DFT results

a-In–Ga–Zn–O with cation ratio In:Ga:Zn = 3:2:1, O atom (bonded to 3 In and 1 Zn; 3.01 Å from the defect) at interstitial H (charge +1; as a hydroxyl; nearest metals Ga at 2.4 Å, Zn at 2.4 Å, Zn at 2.6 Å, In at 2.6 Å and In at 2.7 Å) | HSE06 on r2SCAN geometries (remark: such values missed their lab check; a learned potential made the glass) | oxygen-17 quadrupolar coupling C_Q: -2.00 MHz
amorphous Ga-Zn-O with Ga:Zn = 5:1, O atom (bonded to 2 Ga and 1 Zn; 3.08 Å from the defect) at interstitial H (charge -1; as H on metal; nearest metals Ga at 1.5 Å, Ga at 2.4 Å, Ga at 2.6 Å, Ga at 3.0 Å and Ga at 3.1 Å) | HSE06 on r2SCAN geometries (remark: such values missed their lab check; a learned potential made the glass; usually not the lowest form at this charge) | oxygen-17 quadrupolar coupling C_Q: 5.87 MHz
amorphous In-Ga oxide (In:Ga = 1:1), O atom (bonded to 2 In and 1 Ga at 1.95 to 2.18 Å), defect-free, quenched sample 5 | r2SCAN (remark: such values missed their lab check; a learned potential made the glass) | oxygen-17 quadrupolar coupling C_Q: 1.88 MHz | electric-field-gradient (EFG) asymmetry η: 0.32
a-In–Ga–Zn–O with cation ratio In:Ga:Zn = 5:1:3, O atom (bonded to 2 Ga and 1 Zn; to 2 Ga and 2 Zn without the defect; 3.52 Å from the defect) at interstitial H (charge -1; as a hydroxyl; nearest metals Zn at 2.4 Å, Zn at 2.5 Å, In at 2.7 Å, In at 3.0 Å and Zn at 3.1 Å) | r2SCAN (remark: such values missed their lab check; a learned potential made the glass; it may ionize in a larger cell; metals trap two of the electrons, and in HSE06 such forms are almost never as stable as charge +1) | oxygen-17 quadrupolar coupling C_Q: 4.81 MHz | electric-field-gradient (EFG) asymmetry η: 0.40
amorphous Ga-Zn-O with Ga:Zn = 1:1, O atom (bonded to 2 Ga and 1 Zn; 3.18 Å from the defect) at an O vacancy holding two H (charge +2; as one H on metal and a hydroxyl; the missing O was bonded to 2 Ga and 1 Zn; nearest metals Ga at 1.8 Å, Zn at 2.2 Å, Ga at 2.9 Å, Zn at 3.1 Å and Ga at 3.2 Å) | LAK on r2SCAN geometries (remark: such values missed their lab check; a learned potential made the glass) | oxygen-17 quadrupolar coupling C_Q: 5.04 MHz
a-In–Ga–Zn–O with cation ratio In:Ga:Zn = 3:1:1, O atom (bonded to 4 In at 2.15 to 2.27 Å), defect-free quenched configuration #6 | r2SCAN (remark: such values missed their lab check; a learned potential made the glass) | oxygen-17 quadrupolar coupling C_Q: -1.25 MHz | electric-field-gradient (EFG) asymmetry η: 0.32
amorphous In-Ga-O with In:Ga = 1:5, O atom (bonded to 1 In and 2 Ga; 2.77 Å from the defect) at interstitial H (charge +1; as a hydroxyl; nearest metals Ga at 2.5 Å, In at 2.6 Å, Ga at 2.6 Å, Ga at 2.7 Å and In at 2.8 Å) | HSE06 on r2SCAN geometries (remark: such values missed their lab check; a learned potential made the glass) | oxygen-17 quadrupolar coupling C_Q: 5.30 MHz
amorphous In-Zn-O with In:Zn = 1:2, O atom (bonded to 2 In and 2 Zn; 2.30 Å from the defect) at an O vacancy holding two H (charge +2; as one H on metal and a hydroxyl; the missing O was bonded to 2 In and 2 Zn; nearest metals Zn at 1.9 Å, In at 2.4 Å, Zn at 2.7 Å, In at 2.7 Å and Zn at 3.1 Å) | r2SCAN (remark: such values missed their lab check; a learned potential made the glass) | oxygen-17 quadrupolar coupling C_Q: -1.55 MHz | electric-field-gradient (EFG) asymmetry η: 0.02
amorphous In-Zn-O with In:Zn = 1:5, O atom (bonded to 1 In and 3 Zn; 2.84 Å from the defect) at interstitial H (charge +1; as a hydroxyl; nearest metals Zn at 2.2 Å, Zn at 2.4 Å, Zn at 2.5 Å, Zn at 2.6 Å and Zn at 3.0 Å) | r2SCAN (remark: such values missed their lab check; a learned potential made the glass; includes a lasting rearrangement of the glass) | oxygen-17 quadrupolar coupling C_Q: -1.76 MHz | electric-field-gradient (EFG) asymmetry η: 0.41
a-In–Ga–Zn–O with cation ratio In:Ga:Zn = 2:1:2, O atom (bonded to 3 In and 1 Zn; 3.63 Å from the defect) at interstitial H (charge +1; as a hydroxyl; nearest metals Zn at 2.5 Å, In at 2.7 Å, Zn at 2.7 Å, In at 2.8 Å and In at 3.5 Å) | LAK on r2SCAN geometries (remark: such values missed their lab check; a learned potential made the glass; includes a lasting rearrangement of the glass) | oxygen-17 quadrupolar coupling C_Q: 2.48 MHz
a-InGaZnO$_{4}$ model prepared by cooling at 3 K/ps, O atom (neighbours Zn at 1.97 Å (which has 4 O), In at 2.15 Å (5 O), In at 2.18 Å (3 O), Zn at 2.27 Å (5 O); 3.51 Å from the defect) at an O vacancy holding one H (charge -1; as H on metal; the missing O was bonded to 1 In, 1 Ga and 1 Zn; nearest metals Ga at 1.6 Å, In at 1.9 Å, Zn at 1.9 Å, Ga at 3.2 Å and In at 3.5 Å) | LAK on r2SCAN geometries (remark: such values missed their lab check; a learned potential made the glass; metals trap two of the electrons, and in HSE06 such forms are almost never as stable as charge +1; includes a lasting rearrangement of the glass) | oxygen-17 quadrupolar coupling C_Q: 3.28 MHz | electric-field-gradient (EFG) asymmetry η: 0.32
a-In–Ga–Zn–O with cation ratio In:Ga:Zn = 1:2:1, O atom (bonded to 2 In and 2 Ga; 2.78 Å from the defect) at interstitial H (charge +1; as a hydroxyl; nearest metals Ga at 2.3 Å, Ga at 2.6 Å, In at 2.7 Å, Ga at 2.8 Å and In at 3.0 Å) | HSE06 on r2SCAN geometries (remark: such values missed their lab check; a learned potential made the glass) | oxygen-17 quadrupolar coupling C_Q: -2.20 MHz
a-In$_{2}$O$_{3}$, O atom (bonded to 4 In at 2.09 to 2.42 Å), defect-free quenched configuration #7 | HSE06 on r2SCAN geometries (remark: such values missed their lab check; a learned potential made the glass) | oxygen-17 quadrupolar coupling C_Q: -2.64 MHz
a-In–Ga–Zn–O with cation ratio In:Ga:Zn = 1:4:1, O atom (bonded to 1 In and 2 Ga at 1.84 to 2.17 Å), defect-free quenched configuration #8 | r2SCAN (remark: such values missed their lab check; a learned potential made the glass) | oxygen-17 quadrupolar coupling C_Q: 3.75 MHz | electric-field-gradient (EFG) asymmetry η: 0.46
amorphous In-Zn oxide (In:Zn = 1:3), O atom (bonded to 3 In and 1 Zn at 2.08 to 2.35 Å), defect-free, quenched sample 5 | HSE06 on r2SCAN geometries (remark: such values missed their lab check; a learned potential made the glass) | oxygen-17 quadrupolar coupling C_Q: 2.23 MHz
amorphous In-Ga-O with In:Ga = 2:1, O atom (bonded to 1 In and 2 Ga; 3.05 Å from the defect) at interstitial H (charge -1; as a hydroxyl; nearest metals Ga at 2.5 Å, In at 2.7 Å, In at 2.8 Å, In at 3.0 Å and In at 3.1 Å) | r2SCAN (remark: such values missed their lab check; a learned potential made the glass; it may ionize in a larger cell; metals trap two of the electrons, and in HSE06 such forms are almost never as stable as charge +1; includes a lasting rearrangement of the glass) | oxygen-17 quadrupolar coupling C_Q: 5.84 MHz | electric-field-gradient (EFG) asymmetry η: 0.48
amorphous Ga-Zn-O with Ga:Zn = 1:5, O atom (bonded to 1 Ga and 3 Zn; 2.77 Å from the defect) at an O vacancy (charge 0; the missing O was bonded to 2 Ga and 1 Zn; nearest metals Ga at 1.5 Å, Ga at 1.5 Å, Zn at 2.1 Å, Zn at 3.0 Å and Zn at 3.4 Å) | r2SCAN (remark: such values missed their lab check; a learned potential made the glass) | oxygen-17 quadrupolar coupling C_Q: 4.59 MHz | electric-field-gradient (EFG) asymmetry η: 0.39
a-In–Ga–Zn–O with cation ratio In:Ga:Zn = 1:3:6, O atom (bonded to 2 In and 2 Zn at 1.97 to 2.35 Å), defect-free quenched configuration #5 | HSE06 on r2SCAN geometries (remark: such values missed their lab check; a learned potential made the glass) | oxygen-17 quadrupolar coupling C_Q: 3.92 MHz
amorphous In-Zn oxide (In:Zn = 5:1), O atom (bonded to 3 In and 1 Zn at 2.06 to 2.30 Å), defect-free, quenched sample 7 | r2SCAN (remark: such values missed their lab check; a learned potential made the glass) | oxygen-17 quadrupolar coupling C_Q: -1.62 MHz | electric-field-gradient (EFG) asymmetry η: 0.89
a-In–Ga–Zn–O with cation ratio In:Ga:Zn = 1:1:2, O atom (neighbours Ga at 1.98 Å (which has 4 O), In at 2.06 Å (6 O), In at 2.09 Å (5 O); 2.55 Å from the defect) at interstitial H (charge -1; as H on metal; nearest metals Zn at 1.6 Å, Ga at 1.7 Å, Ga at 3.5 Å, In at 3.5 Å and In at 3.6 Å) | HSE06 on r2SCAN geometries (remark: such values missed their lab check; a learned potential made the glass; usually not the lowest form at this charge) | oxygen-17 quadrupolar coupling C_Q: 5.09 MHz | electric-field-gradient (EFG) asymmetry η: 0.28
amorphous In-Ga-Zn oxide (In:Ga:Zn = 2:3:1), O atom (bonded to 1 In and 2 Ga at 1.82 to 2.22 Å), defect-free, quenched sample 3 | HSE06 on r2SCAN geometries (remark: such values missed their lab check; a learned potential made the glass) | oxygen-17 quadrupolar coupling C_Q: 5.34 MHz
amorphous In-Zn-O with In:Zn = 1:1, O atom (bonded to 3 In and 1 Zn at 1.89 to 2.23 Å), defect-free quenched configuration #5 | r2SCAN (remark: such values missed their lab check; a learned potential made the glass) | oxygen-17 quadrupolar coupling C_Q: -2.27 MHz | electric-field-gradient (EFG) asymmetry η: 0.46
a-In–Ga–Zn–O with cation ratio In:Ga:Zn = 1:3:2, O atom (bonded to 1 In, 2 Ga and 1 Zn; 2.63 Å from the defect) at an O vacancy (charge 0; the missing O was bonded to 1 In, 1 Ga and 2 Zn; nearest metals In at 1.5 Å, Zn at 1.8 Å, Ga at 2.0 Å, Zn at 2.5 Å and Ga at 3.6 Å) | LAK on r2SCAN geometries (remark: such values missed their lab check; a learned potential made the glass) | oxygen-17 quadrupolar coupling C_Q: -2.75 MHz
amorphous In-Ga-O with In:Ga = 1:2, O atom (bonded to 1 In and 2 Ga; 2.70 Å from the defect) at an O vacancy holding one H (charge +1; as H on metal; the missing O was bonded to 3 Ga; nearest metals Ga at 1.9 Å, Ga at 1.9 Å, Ga at 2.6 Å, In at 3.2 Å and Ga at 3.3 Å) | r2SCAN (remark: such values missed their lab check; a learned potential made the glass) | oxygen-17 quadrupolar coupling C_Q: 4.65 MHz | electric-field-gradient (EFG) asymmetry η: 0.46